otherwise bare Si0.5Ge0.5(001)-2×1 surface, biaxially strained by −2.0% to match the in-plane lattice of Si, reaction SbH* → Sb* + H* (decomposition of an adsorbed fragment; the group's H moves to a surface Si atom that is two bonds from its site) bridging the two atoms of one dimer (Si and Si), 2.36 nm² cell; r2SCAN+rVV10 (remark: this method missed its lab check on barriers; one random arrangement of the alloy); activation energy Ea 0.33 eV; reverse barrier height Eb,rev 0.57 eV
H-covered Ge(110) with one adatom bound to each topmost Ge, etch step (*Ge)(*GeH)2Ge(CH3) + H2O(g) → (*Ge)(*GeH)Ge(CH3)(OH) + *GeH2 (H2O breaking the Ge-Ge chain bond), 1.36 nm² cell; HSE06-D3(BJ)//r2SCAN+rVV10 with a ωB97M-V cluster correction (remark: r2SCAN+rVV10 missed its lab check on barriers; a higher saddle may lie on the way; the saddle covers only part of the step); activation energy from the adsorbed state 2.52 eV; relative TS energy (separated reactants = 0) 2.35 eV; back-reaction barrier 0.90 eV